DFT results

Mg3O4Zn (space group Pmmm), under biaxial strain of +2.4% in the (001) plane by DFT (PBEsol) => calculated smallest direct gap 3.186 eV